t-BaTiO<sub>3</sub>(001) (space group P4mm) between Ni-terminated NiAl(001) electrodes in short circuit, 16 cation planes thick, ending in TiO2 below and BaO above, CsCl-type NiAl strained to fit the film, abrupt single-domain model, polarized toward the top interface, reached by spontaneous reversal from the opposite polarity, planes counted from the interface that the polarization points away from by r²SCAN+rVV10 (remark: not checked against measurements) -> layer-resolved out-of-plane cation–anion polar shift (cation layer 13) 0.14 Å, layer-resolved out-of-plane cation–anion polar shift (cation layer 14) 0.12 Å, layer-resolved out-of-plane cation–anion polar shift (cation layer 15) 0.14 Å, layer-resolved out-of-plane cation–anion polar shift (cation layer 16) 0.11 Å